Computed values

We ran PBEsol on tetragonal Rb2ZrClI4Br (I4mm, tetragonal) and found that its atomic volume is 38.3 Å³ per atom. We ran r²SCAN on orthorhombic Sr2Cd3O5 (Immm, orthorhombic) and found that its atomic volume is 15.3 Å³ per atom. We ran revTPSS on tetragonal Al5P4As (I-4m2, tetragonal) (at a pressure of 1 GPa) and found that its atomic volume is 20.8 Å³ per atom. When tetragonal CsRbTe (P4/nmm, tetragonal) ((001) plane strained biaxially by +1.5%) is calculated with PBEsol+D3(BJ)-ATM, the atomic volume is 50.8 Å³ per atom. When rhombohedral TlBiTe2 (R3m, rhombohedral) is calculated with BLYP, the atomic volume is 41.1 Å³ per atom. When tetragonal Y2ZrN3 (I4/mmm, tetragonal) is calculated with N12, the atomic volume is 13.2 Å³ per atom. We ran PBEsol on cubic Co7In (Fm-3m, cubic) and found that its atomic volume is 11.5 Å³ per atom. When HfZrZn2Cu2Al2 (P-4m2) is calculated with PBEsol, the atomic volume is 15.2 Å³ per atom. We ran r²SCAN on monoclinic Ca2AlSn3Ge4 (Cm, monoclinic) and found that its atomic volume is 25.2 Å³ per atom. We ran PBEsol on Sn2HgZn3Te6 (P3m1) and found that its atomic volume is 33.2 Å³ per atom. We ran r2SCAN+D4 on orthorhombic Cd4SeTe3 (Pmm2, orthorhombic) and found that its atomic volume is 33.1 Å³ per atom. We ran HSE06 on monoclinic PbV2O6 (C2/m, monoclinic) and found that its atomic volume is 16.5 Å³ per atom.